First-principles data

Formula, Space group, Theory, "Mean free path above which phonons carry half of the heat at 300 K (Boltzmann transport, r²SCAN) [nm]", r2SCAN BTE 4ph share of heat-carrying phonon scattering at T = 300 K [%]
Mg3S4V, #194, r2SCAN+rVV10, 16.7, 16.0